V_Se in In2Se3TeZn in No. 1 (under growth conditions most conducive to the defect, on the 1a site at (0.65, 0.62, 0.75)) was studied in r2SCAN+rVV10 with HSE06 band edges (remark: further charges may be stable), where its formation energy in the +2 charge state with the Fermi level at the valence band maximum equals 1.00 eV, its formation energy in the +1 charge state with the Fermi level at the valence band maximum equals 1.56 eV, its formation energy in the 0 charge state with the Fermi level at the valence band maximum equals 1.45 eV, its formation energy in the -1 charge state with the Fermi level at the valence band maximum equals 3.19 eV and its formation energy in the -2 charge state with the Fermi level at the valence band maximum equals 4.75 eV.